PBEsol run on Ni6Ge2Si (P-62m) finished: E_f = -0.45 eV per atom
r2SCAN run on IrGe (P63/mmc), on the lattice of IrSn finished: D(E) averaged from about 0.2 eV below to about 0.2 eV above EF = 0.468 states/eV per atom, mean Fermi speed = 6.601 10⁵ m/s
PBEsol run on Ra2AsI (R-3m), -2% uniaxial strain along [11-20] (remark: doubtful) finished: orientationally averaged electronic relative permittivity εr,∞ = 6.366, static refractive index n(0) averaged over directions = 2.523
PET-OMAD-S (machine-learned potential) run on SC16 GaAs (Pa-3) finished: E_f = -0.19 eV per atom [expt.: GaAs (F-43m): formation enthalpy = -71 kJ/mol, or -0.368 eV/atom (298 K)]